| compound | symmetry | functional | remark | energy of mixing from ZrIr2Co and ScIr2Co in the P4/mmm structure [meV/atom] |
|---|---|---|---|---|
| monoclinic Co₃Ir₆Sc₂Zr | C2/m | DFT (LDA) | doubtful: it includes the strain energy of another functional's geometry | 22.62 |